Simulation summary

We ran r²SCAN on Y3ScHfZrO10 (Cm) and found that its mass density is 5.119 g/cc, its average nearest-neighbor distance ⟨dNN⟩ is 2.101 Å, its length of lattice vector a is 11.01 Å, its b lattice parameter is 4.060 Å, its cell parameter along the c axis is 10.76 Å and its conventional unit-cell parameter β is 90.71 deg.

When ordered Ta1.5Nb1.5C2N (C2) is calculated with GGA-PBE, the mass density is 10.33 g/cc, the average nearest-neighbor distance ⟨dNN⟩ is 2.126 Å, the length of lattice vector a is 10.98 Å, the b lattice parameter is 5.262 Å, the cell parameter along the c axis is 5.930 Å and the conventional unit-cell parameter β is 122.7 deg.